Crystal; Symmetry; Theory; Remark; Magnetic moment per atom [Bohr magnetons per atom]
Ca6PtI10; P-3m1; DFT (r2SCAN); -; 0.00
orthorhombic NdTe2Se; #63; optB86b-vdW; 4f moments left out; 0.00
tetragonal Sm2MgGe2; #127; DFT (PBE); 4f moments left out; 0.00
RbCaH3; Pm-3m; DFT (r2SCAN); -; 0.00
orthorhombic CoMnFe2O6; #73; r2SCAN+U; -; 0.00
tetragonal MoCr4GaSi2; #140; DFT (r2SCAN); -; 0.09
rhombohedral TaTe2; #160; rev-vdW-DF2; -; 0.00
hexagonal SrHgCd; #187; DFT (r2SCAN); -; 0.00
cubic CsPaO3; #221; DFT (PBE); -; 0.00
cubic double perovskite Sr2CrNbO6; -; DFT (r2SCAN); -; 0.00
orthorhombic ordered Mg0.5Zn0.5S; #33; hybrid DFT (HSE06); -; 0.00
cubic Li2SrPb; #225; DFT (r2SCAN); -; 0.00